{"formula": "monoclinic B2S3", "xc": "MACE-MPA-0 (a learned potential that was trained on PBE), at its own relaxed structure and not DFT's", "ΔEf [eV atom⁻¹]": -0.43, "lab value": "formation enthalpy -252.3 kJ/mol (monoclinic, 298 K)"}
{"formula": "chalcopyrite MgSiP2", "sg": "I-42d, tetragonal", "xc": "vdW-DF3-opt2", "ΔEf [eV atom⁻¹]": -0.45}